First-principles data

According to r²SCAN+rVV10, Al6N5P (space group P31m) has a formation energy of -1.39 eV/atom.